pristine Al(111), surface Al atom (bonded to 6 Al, and to N of the adsorbate; 0.6 Å above the adsorbate-free surface's top heavy atom) beside the adsorbed product of the step Hf(NMe2)4 → Hf(NMe2)3* + NMe2*, areal coverage of 0.91 per square nanometer / r2SCAN+rVV10 (remark: the product may have lower forms) / lower end of the Al–Al bond-length range: 2.86 Å / maximum Al–Al bond length: 2.91 Å / surface–adsorbate Al–N bond length: 1.84 Å